1. wurtzite AlN, B-Ga pair (B_Al–Ga_Al), in the q = 0 charge state: DFT (r2SCAN) (remark: such values missed their lab check, which had only other elements) initial-state Al 2p binding-energy shift from the perfect crystal (mean over 2 atoms 2.6 Å from the defect's centre, the lower in value of 2 sorts there) 0.00 eV, initial-state Al 2p binding-energy shift from the perfect crystal (mean over 2 atoms 2.6 Å from the defect's centre, the higher in value of 2 sorts there) 0.08 eV, initial-state Al 2p binding-energy shift from the perfect crystal (one atom 3.7 Å from the defect's centre) 0.07 eV, initial-state Al 2p binding-energy shift from the perfect crystal (one atom 3.9 Å from the defect's centre) -0.14 eV, initial-state Al 2p binding-energy shift from the perfect crystal (mean over 2 atoms 4.3 Å from the defect's centre) 0.04 eV, initial-state Al 2p binding-energy shift from the perfect crystal (one atom 5.6 Å from the defect's centre) 0.12 eV
2. alpha-Al2O3, Hf-Zr pair (Hf_Al–Zr_Al), in the q = 0 charge state: DFT (r2SCAN) (remark: such values missed their lab check, which had only other elements) initial-state Al 2p binding-energy shift from the perfect crystal (mean over 5 atoms 3.0 Å from the defect's centre) -0.01 eV